An O atom (neighbours Ga at 1.85 Å (which has 4 O), Zn at 1.91 Å (4 O), In at 2.16 Å (5 O); 1.68 Å from the defect) at an O vacancy (charge +2; the missing O was bonded to 1 In, 1 Ga and 2 Zn; nearest metals Zn at 1.9 Å, Ga at 2.0 Å, Zn at 2.4 Å, In at 2.5 Å and Ga at 3.2 Å) in InGaZnO₄ with an amorphous structure was studied in LAK ΔSCF on r2SCAN geometries (remark: not checked against measurements; a learned potential made the glass; without the cell's charged background, about 0.2 eV higher per unit of positive charge), where its core-level O 1s binding-energy shift (relative to its element's mean in the defect-free film) equals 0.23 eV.
A substitutional Cu impurity at the La site in hexagonal lanthanum oxide (No. 164) (charge -2, atom: O with 3 La at 2.30 to 2.33 Å, 2.5 Å from the defect) was studied in PBEsol ΔSCF on r2SCAN geometries (remark: such values missed their lab check), where its core-level O 1s binding-energy shift (relative to the same site in the perfect crystal) equals -0.62 eV and its core-level O 1s binding-energy shift (relative to the mean over O's sites in the perfect crystal) equals -0.49 eV.
An O atom (bonded to C; O-C 1.14 Å; one of 2 alike) of intact adsorbed dicobalt hexacarbonyl tert-butylacetylene on bare β-Si₃N₄ (0001) surface (θ = 0.67 nm⁻²) was studied in PBEsol ΔSCF on r2SCAN+rVV10 geometries (remark: not checked against measurements; the surface is metastable, as it has a lower form; partly dissociated, with a bond stretched by over 18%; at best metastable, as a reacted form is lower; a bond of the surface opens; less sure, as electrons probably drifted into a level that the hole pulls down), where its core-level O 1s binding-energy shift (relative to O bonded to C in gaseous CCTBA) equals -0.66 eV.
Within RPBE ΔSCF on r2SCAN+rVV10 geometries, an O atom (in C3CoNO4; bonded to N) of reacted Co(CO)3(NO) (split into C2CoNO3 (on Ir) and CO (on Ir and O)) on O-covered Ir(111) (0.25 ML, fcc sites, 2×2) (θ = 0.98 nm⁻²) (remark: not checked against measurements; other products may be lower) is found to have a core-level O 1s binding-energy shift (relative to O bonded to N in gaseous Co(CO)3(NO), after adding the adsorbate-free surface's work function) of -3.61 eV.